When RuPdP (F-43m, #216) is calculated with r²SCAN (remark: doubtful), the density of states within about 0.4 eV of the Fermi level is 0.469 states/eV per atom.
We ran HISS on Mo2AlSb3 (P-4m2, #115) and found that its density of states within about 0.2 eV of the Fermi level is 0.173 states/eV per atom, its spin polarisation near the Fermi level is 36.73 % and its largest spin moment on one atom is 0.938 μB.
When AgAlSe2 (P3m1, #156) (-1.5% (0001) biaxial strain) is calculated with OFR2, the calculated smallest direct gap is 1.221 eV. In the lab, unstrained AgAlSe2 (chalcopyrite, I-42d) shows a band gap of 2.55 eV.
When HfTaRh6 (P4/mmm) is calculated with PET-OMat-S (machine-learned potential), the volume is 15.0 Å³ per atom.
When Ti2ZrMoN4 (P-6m2, #187) is calculated with HSE12+SOC, the density of states within about 0.2 eV of the Fermi level is 0.369 states/eV per atom.
We ran PBEsol on CaV2O6 (C2/m) (-3% biaxial strain in the (001) plane) (remark: doubtful: two programs disagree under PBEsol) and found that its volume is 14.3 Å³ per atom.
When SrLi2GeS2Se2 (C2, #5) (-2% (001) biaxial strain) is calculated with PBEsol, the volume is 21.4 Å³ per atom.
When InAlO3 (P2_1/m, #11) is calculated with PBEsol (remark: doubtful), the hole mass (harmonic mean over directions) is 1.659 m_e.
When La3CuSnSe7 (P6_3, #173) (+2.4% (0001) biaxial strain, out-of-plane dimension fixed) is calculated with HISS, the calculated smallest direct gap is 2.749 eV.
When RhPtAl2 (P4/mmm) is calculated with LDA, the calculated band gap is 0.00 eV.
When V2SSeTe2 (P3m1, #156) is calculated with HISS, the calculated band gap is 0.00 eV.
When BaPd2Sn2 (P-1) is calculated with LDA, the calculated band gap is 0.00 eV.